ordered In0.5Ga0.5P [Cm] (-0.75% uniaxial strain along [100]) was studied in r2SCAN+D4, where its calculated lowest direct bandgap equals 1.190 eV. In experiments on unstrained In0.5Ga0.5P (alloy, F-43m), the band gap is 1.9 eV (298 K, direct, random alloy (disordered Ga/In)).

ScAlN2 [C2/m] (+0.8% biaxial strain in the (010) plane) was studied in LDA, where its calculated lowest direct bandgap equals 1.607 eV.

AlGa4SbAs4 [I-4m2] was studied in PBE+D3, where its calculated lowest direct bandgap equals 0.291 eV.

SiCO4 [P21] was studied in PBE0@PBE, where its calculated lowest direct bandgap equals 9.464 eV.

Al2YLaO6 [P4/mmm] was studied in HSE06, where its calculated lowest direct bandgap equals 5.077 eV.

Within HSEsol, Al3GaB2As6 [Cm] (-1.5% biaxial strain in the (001) plane, other dimensions held) is found to have a calculated lowest direct bandgap of 1.022 eV.

Rb2TeCl6 [Fm-3m] (at 1 GPa) was studied in HSEsol, where its calculated lowest direct bandgap equals 3.376 eV.

Within PBEsol, ZnMgSi2N4 [Pc] (at 5 GPa) is found to have a calculated lowest direct bandgap of 4.216 eV.

Mg3CdS4 [P-43m] (-3% biaxial strain in the (111) plane) was studied in PBE0@PBE, where its calculated lowest direct bandgap equals 4.424 eV.

4H-ZnS [P63mc] (+1% biaxial strain in the (0001) plane) was studied in GLLB-SC, where its calculated lowest direct bandgap equals 3.876 eV. Measurements on unstrained ZnS (4H, P63mc) find a band gap of 3.85 eV.

Within PBEsol, ordered Hf0.75Zr0.25O2 [Cmmm] (at 10 GPa) is found to have a calculated lowest direct bandgap of 3.551 eV.

normal spinel SnMg2O4 (at 2.5 GPa) was studied in PBEsol, where its calculated lowest direct bandgap equals 2.054 eV.

HgCs2Br4 [P2_1] (on the lattice of Cs2HgI4) was studied in PBEsol, where its calculated lowest direct bandgap equals 2.724 eV.

Within HSE06, TiSi5C6 [P3m1] is found to have a calculated lowest direct bandgap of 2.043 eV.

Ta4BiAgO12 [P-1] was studied in PBE, where its calculated lowest direct bandgap equals 2.587 eV.

Ga2InN3 [Cm] was studied in r2SCAN+rVV10, where its calculated lowest direct bandgap equals 0.909 eV.